Calculated properties

Task: estimate the r2SCAN result for an added helium atom in amorphous Ti42Si8N50 (multi-cell average, minimum-energy site) (remark: a most stable site has a host atom moved to another place, and a lower one may have been missed; a learned potential made the glass).
Answer: shortest He–host distance 2.36 Å and number of nearest neighbors of He 6.7